DFT results

Task: estimate the PBEsol on HSE06 geometries result for a pair made of N-site F and Ga-site In in GaN (charge +1, spin 1/2, about Cs symmetry, nucleus: N with 3 Ga at 1.92 Å and 1 In at 2.12 Å, 2.12 Å from the atom with the most spin) (remark: this charge is never the stable one).
Answer: ¹⁴N isotropic hyperfine coupling constant 22.9 MHz, dipolar hyperfine coupling T of ¹⁴N (A∥ = A_iso + 2T) 3.64 MHz, ¹⁴N nuclear quadrupole coupling constant -0.25 MHz and N↑ − N↓ in the atom's Voronoi cell 0.078 electrons

Q: What does r²SCAN on HSE06 geometries give for a pair made of Al-site Ca and Al-site Li in AlN (charge -2, spin 1/2, about Cs symmetry, nucleus: N with 3 Al at 1.82 to 1.83 Å and 1 Li at 1.98 Å, 3.07 Å from the atom with the most spin, mean of 2 alike) (remark: in a test radical the isotropic part was over 25% off the all-electron value)?
A: The ¹⁴N isotropic hyperfine coupling constant is 3.44 MHz and the dipolar hyperfine coupling T of ¹⁴N (A∥ = A_iso + 2T) is 1.89 MHz.

Task: estimate the HSE06 result for a pair made of B-site Si and B-site Si in h-BN (at the measured lattice, charge +1, spin 1/2, about C1 symmetry, nucleus: N with 3 B at 1.44 to 1.45 Å, 3.77 Å from the atom with the most spin).
Answer: ¹⁴N isotropic hyperfine coupling constant 1.93 MHz, dipolar hyperfine coupling T of ¹⁴N (A∥ = A_iso + 2T) 0.39 MHz, ¹⁴N nuclear quadrupole coupling constant -0.06 MHz, N↑ − N↓ in the atom's Voronoi cell 0.010 electrons, l = 0 projected spin population in the atom's PAW sphere 0.001 electrons and atomic p spin population ρ_p (PAW sphere) 0.003 electrons

Q: What does DD-PBE0 on HSE06 geometries give for Si-site Ag in β-Si3N4 (charge -2, spin 1/2, about Cs symmetry, nucleus: N with 2 Si at 1.66 to 1.67 Å and 1 Ag at 2.04 Å, 2.04 Å from the atom with the most spin)?
A: The ¹⁴N isotropic hyperfine coupling constant is 45.4 MHz, the dipolar hyperfine coupling T of ¹⁴N (A∥ = A_iso + 2T) is 15.2 MHz, the ¹⁴N nuclear quadrupole coupling constant is -3.02 MHz and the N↑ − N↓ in the atom's Voronoi cell is 0.298 electrons.